First-principles data

r2SCAN meta-GGA gives Li2MgPd3In2 [Pm] a calculated E_gap of 0.00 eV.
HSE06 hybrid DFT predicts that Ba2YAuO4 [P4/mmm] has a calculated E_gap of 3.01 eV.
HSE06 hybrid DFT predicts that Pb2ZnWO6 [Pmn21] has a calculated E_gap of 3.60 eV.
DD-r2SCANH with spin-orbit coupling gives Sr2MgWO6 [I4/m] a calculated E_gap of 5.55 eV. As measured, it has an optical gap of 3.6 eV (onset of absorption, approximate).
HSE06 hybrid DFT gives KPtTlH6 [F-43m] a calculated E_gap of 3.26 eV.
HSE06 hybrid DFT predicts that RbRaBr3 [Pnma] has a calculated E_gap of 5.12 eV.
r2SCAN meta-GGA gives LiGaSi2O6 [C2/c] a calculated E_gap of 5.39 eV.
r2SCAN meta-GGA predicts that MgWRh6 [Fm-3m] has a calculated E_gap of 0.00 eV.